DFT results

ScAu2Zn2Ga in P-3m1, trigonal; DFT (r2SCAN); avg. Bader charge (Sc): 1.59 e; avg. Bader charge (Au): -1.13 e; avg. Bader charge (Zn): 0.30 e; avg. Bader charge (Ga): 0.07 e
Na2ErBiS4 in P2/m, monoclinic; DFT (r2SCAN); E(VB) − E(VB−1): 0.60 eV
Ba2Hf3Se8 in C2/m, monoclinic; r2SCAN+rVV10; E(VB) − E(VB−1): 0.00 eV
WRu2P in P4/mmm, tetragonal; DFT (r2SCAN); lightness (L*): 83; CIELAB a* (+ red, − green): -4; CIELAB b* (+ yellow, − blue): 5; C* (CIELAB color): 6